Calculated properties

Co5La2 (R-3m) / r2SCAN / V/N: 18.9 Å3/atom
BaNdCo2O6 (P4/mmm) / PBE / bulk elastic modulus: 162 GPa
Cl4MnZn (Fdd2) / r2SCAN+U+rVV10 / total magnetic moment per atom: 0.00 μ_B/atom
BaFFeO2 (Pma2) / r2SCAN / ρ: 6.11 g/cm³ / cohesive energy: 5.32 eV/atom
Be2CO4 (I-42d) / PBE / V/N: 7.1 Å3/atom
Ac4Cu3O12Rh (C2/m) / r2SCAN (remark: the magnetic order is undecided) / maximum local moment m_max: 0.66 Bohr magnetons / saturation magnetic polarisation Js: 0.10 T / abs((N_↑ − N_↓)/(N_↑ + N_↓)) at EF: 68 %
MgMnO6V2 (P1) / r2SCAN+U / ρ: 4.47 g/cm³ / signed distance to the hull of all other phases (positive above): 19 meV/atom
KPb2Br5 (I4/mcm) / HSE06 / calculated minimum direct band gap: 3.85 eV [measured: KPb2Br5 (monoclinic, P21/c): band gap = 4.12 eV]